## zinc blende boron nitride, complex of the H interstitial and the H interstitial, charge 0, atom: B with 2 H at 1.09 to 1.44 Å and 3 N at 1.54 Å, 1.1 Å from the defect
HSE06 ΔSCF on r2SCAN geometries results
remark: such values missed their lab check, which had only other elements
core-level B 1s binding-energy shift (relative to the perfect crystal): -1.55 eV

## gas-phase dissociative electron attachment e⁻ + Mo(O)Et → MoEt + O⁻
PBE0-D3(BJ)//ωB97X-D3(BJ) results
remark: not checked against measurements
thermochemical threshold energy at 0 K: 4.49 eV

## [RuF6(H2O)] (solvent: water), pentagonal bipyramidal, triplet
ωB97M-V/SMD//B3LYP-D4 with no outer waters results
lowest Wiberg bond order from Ru to F: 0.64
highest Wiberg bond order from Ru to F: 0.68
Wiberg bond order from Ru to water: 0.43

## one Li atom on substrate-free monolayer 1H-WS$_{2}$ with a W-centred vacancy including three of its first-shell S atoms (cut from the top face)
RPBE on r2SCAN+rVV10 geometries results
remark: the same calculation in r2SCAN+rVV10 missed its lab check
binding energy (at its deepest site, against the free atom, positive if bound): 2.41 eV
energy relative to the free atom (at the transition state for passing through): -2.15 eV
energy relative to an adatom on the pristine sheet (at its deepest site): -1.46 eV
energy relative to an adatom on the pristine sheet (at the transition state for passing through): -1.20 eV

## bare a-Al$_{2}$O$_{3}$ surface, Cl atom (bonded to Al, and to Al of the surface) of intact adsorbed AlMe2Cl, coverage 0.90 per nm²
HSE06 ΔSCF on r2SCAN+rVV10 geometries results
remark: not checked against measurements; one small patch, and a learned potential made the glass; at best metastable, as a reacted form is lower
core-level Cl 2p3/2 binding-energy shift (relative to Cl bonded to Al in gaseous AlMe2Cl): 0.11 eV

## the gas-phase reaction TeH(NiPr2) → Te + HNiPr2
CCSD(T)//PBE0-D3(BJ) results
remark: not checked against measurements; the products need a change of spin
activation enthalpy at 298 K (one step): 127.1 kJ/mol

## free-standing 2H-MoTe$_{2}$ monolayer with Re at the Mo site
r2SCAN+rVV10 results
remark: not checked against measurements
formation energy when neutral (from hcp Re and bcc Mo): 1.50 eV

## bare TiN(100), ordered monolayer of the carboxylic acid C3H6O2 (R-COOH → RCOO* + ½ H2, R = ethyl), 3.2 molecules per nm², 2 per cell
optB88-vdW on rev-vdW-DF2 geometries results
remark: this kind of calculation missed its lab check; such changes were mostly too negative; noisy by about 0.05 eV
change in work function on coating: 0.08 eV

## Al-doped m-Hf$_{0.5}$Zr$_{0.5}$O$_{2}$ (P21/c), 12.5 cat% Al, with 3.12% compensating O vacancies, clamped to the polar phase's (001) plane at -2% biaxial strain, in its own lowest orientation, one quasi-random Hf14Zr14Al4O62 cell
HSE06 on r2SCAN+rVV10 geometries results
remark: not checked against measurements
calculated band gap (counting any defect levels): 5.38 eV

## free-standing ZrO$_{2}$ slab (parent phase: polar orthorhombic Pca21, orientation: (101), cation layers: 6), polar axis c, bare
r2SCAN+rVV10 results
remark: not checked against measurements; includes the effect of the field from its faces' net charge; it may have no barrier to the lower form; only metastable
excess energy per surface area (mean of both faces, relative to the crystal): 2.054 J/m²
energy relative to the bulk monoclinic (P21/c) phase: 827.0 meV per cation
energy above the lowest structure found for this film: 32 meV per cation

## HfO$_{2}$ (polar orthorhombic, No. 29) doped with Al and Ta on 3.12% and 3.12% of the cation sites respectively, stress-free, one quasi-random Hf30AlTaO64 cell, uniform polarization reversal with oxygen crossing the cation planes, through Pbcm
r2SCAN+rVV10 results
remark: this method missed its lab check; real films switch at far lower fields
intrinsic coercive field from the path's steepest slope (forward): 15.9 MV/cm
intrinsic coercive field from the path's steepest slope (backward): 15.7 MV/cm

## gas-phase dissociative ionization e⁻ + Rh(acac)(C2H4)2 → Rh(C2H4)2⁺ + acac + 2 e⁻, acac: acetylacetonato
ωB97M-V//ωB97X-D3(BJ) results
remark: not checked against measurements; a ground state's spin is unsure
thermochemical threshold energy at 0 K: 10.58 eV

## an O vacancy in amorphous In-Ga oxide (In:Ga = 3:1), mean over O sites bonded to 1 In + 2 Ga
r²SCAN results
remark: a learned potential made the glass; not checked against measurements
energy relative to the average O site (charge +2): 0.03 eV

## EtOH adsorbed on a free monolayer of MoS2, coverage 0.72 per nm², intact
RPA@PBEsol//r2SCAN+rVV10 results
remark: not checked against measurements
adsorption energy (negative if bound): -0.20 eV

## reaction Mo(PhEt)2* → Mo(cyclo[C(CHCH3)CHCHCHCHCH])(PhEt)* + H* on Mo(110) precovered with 9.1 NH per nm², 1.75 nm² cell, PhEt: ethylbenzene
RPBE//rev-vdW-DF2 results
remark: the layer rearranges into a higher form than its reference, and a lower one may exist; any barrier to entering the layer is left out
energy of the transition state relative to the gas-phase reactant: 2.74 eV

## the reaction CO2* → CO* + O* on Rh(211) precovered with 15.0 O per nm², 1.07 nm² cell
r2SCAN+rVV10//rev-vdW-DF2 results
remark: not checked against measurements; the surface itself rearranges; an adsorbed state may be short-lived; the search may have missed a lower arrangement of the layer; the slab's lower magnetic state isn't used
reaction energy (each species adsorbed separately): 1.73 eV

## (0001)-oriented α-quartz (SiO$_{2}$) with 9.7 × 10¹⁴ geminal surface hydroxyls per cm², etch step (*O)SiF3 + PF5(g) → *OPF4 + SiF4(g) (PF5 breaking the last Si-O back bond; once the site has reacted with 1 HF), 1.44 nm² cell
r2SCAN+rVV10 results
highest occupied level of the slab (before the step, relative to vacuum): -8.18 eV
lowest unoccupied level of the slab (before the step, relative to vacuum): -1.93 eV

## amorphous InGaZnO4 of low density (5.53 g/cm³), O atom (neighbours In at 2.03 Å (which has 5 O), In at 2.09 Å (6 O), In at 2.16 Å (4 O); 3.35 Å from the defect) at an O vacancy (charge 0; the missing O was bonded to 3 In and 1 Ga; nearest metals In at 1.7 Å, Ga at 1.8 Å, In at 2.4 Å, In at 2.6 Å and Zn at 3.3 Å), 1 eV broadening, energy scale calibrated to ZnO's measured peak
r2SCAN with half a core hole results
remark: not checked against measurements; a learned potential made the glass
peak cross-section of the O K-edge absorption (1st of 2 peaks): 1.25 Mb
peak cross-section of the O K-edge absorption (2nd of 2 peaks): 0.80 Mb

## cubic Y2O3 (Ia-3), vacancy of O next to a vacancy of O, charge -1, spin 1/2, about C2 symmetry
r2SCAN on HSE06 geometries results
net spin on all the O atoms: 0.29 electrons
net spin on all the Y atoms: 0.70 electrons

## rock salt tin monophosphide (Fm-3m, no. 225), r2SCAN structure
HSE06 + Boltzmann transport with a constant mean free path results
remark: not checked against measurements
transverse orbital magnetoresistance Δρ/ρ (averaged over three axes, with field times mean free path at 100 T nm): 0.18 %
transverse orbital magnetoresistance Δρ/ρ (averaged over three axes, with field times mean free path at 1000 T nm): 7.7 %
longitudinal orbital magnetoresistance Δρ/ρ (averaged over three axes, with field times mean free path at 100 T nm): 0.047 %
longitudinal orbital magnetoresistance Δρ/ρ (averaged over three axes, with field times mean free path at 1000 T nm): 3.0 %

## Si dangling-bond trap with three C back-bonds near the nitridated SiO$_{2}$/4H-SiC interface on the polar faces, 0.7 Å into the 4H-SiC from interface 1, the Si face, (0001), of 4H-SiC against nitrided SiO2, total charge 0, reaction: Si• + HF → Si-F + H
HSE06 + transition-state theory with a kT/h prefactor results
remark: one path at one site in one model; the products have a lower arrangement; not checked against measurements
log10 of the zero-point-corrected reverse rate per second (at 125 °C): -0.5
log10 of the zero-point-corrected reverse rate per second (at 400 °C): 5.2

## gaseous CuCl(C2H4), name: chloro(ethylene)copper
ωB97X-D3(BJ) results
Hirshfeld charge on the Cu atom: 0.39 e
Hirshfeld charge on the Cl atom: -0.45 e
Hirshfeld charge on the ethylene ligand: 0.07 e

## gaseous dichlorodioxotungsten (WO2Cl2), Cl atom (bonded to W; one of 2 alike), isolated molecule
RPBE ΔSCF on r2SCAN+rVV10 geometries results
remark: its lab check passed, but lacked some of these elements
core-level Cl 2p3/2 binding energy (from the vacuum level, calibrated to one measured line): 206.75 eV
core-level Cl 2p3/2 binding-energy shift (relative to Cl bonded to H in gaseous HCl): -0.64 eV

## gas-phase ion-pair formation e⁻ + SiMe2(OSiMe3) → SiMe(OSiMe3)⁺ + CH3⁻ + e⁻
PBE0-D3(BJ)//ωB97X-D3(BJ) results
remark: not checked against measurements
thermochemical threshold energy at 0 K: 9.88 eV